First-principles data

According to DFT (r2SCAN), a Ti atom (bonded to 5 N at 2.01 to 2.16 Å and 1 F at 2.21 Å; bonded to the added F; in the electrode's outer plane) at F on O's site (2.0 Å into the amorphous SiO2 from the electrode's outer plane) in a stack of amorphous SiO2 between TiN(001) electrodes with 1.7 more O per nm² (remark: one small model of the interface) has a Bader charge of Ti (ground state) of 1.93 e.

According to DFT (r2SCAN), Ti on the Al site (TiAl) in Al1 Sc1 (space group Pm$\bar{3}$m, no. 221) has a Bader charge of Ti of 0.16 e, a magnetic moment of Ti of 1.69 μB, a relaxation volume of 5.6 Å³, a shortest Ti-Sc distance of 2.95 Å and a shortest Ti-Al distance of 3.28 Å.

At the DFT (r2SCAN) level, Ir on the Ti site (IrTi) in rutile TiO$_2$ (charge -1, atom: Ti with 6 O at 1.90 to 2.00 Å, 2.9 Å from the defect) shows a Bader charge of Ti (ground state) of 2.32 e and a change in the Bader charge of Ti (from the perfect crystal) of -0.02 e.

At the r2SCAN on r2SCAN+rVV10 geometries level, a surface Ti atom (bonded to 5 N and H, and to B of the adsorbate; 0.1 Å below the adsorbate-free surface's top heavy atom) beside the adsorbed product of the step BH3 → BH2* + H* on bare TiN(100) (coverage 0.86 per nm²) (remark: the product may have lower forms) shows a Bader charge of Ti (ground state) of 1.83 e and a Bader charge of Ti (with the core hole, counting its charge) of 1.45 e.